Computed values

Pd<sub>5</sub>Au<sub>2</sub> in C2/m, monoclinic | r2SCAN, intrinsic part, bands filled at 300 K (remark: without its moments) | spin Hall conductivity (r2SCAN) 827 ħ/e S/cm | r²SCAN intrinsic SHC for a spin current polarized along its flow direction 172 ħ/e S/cm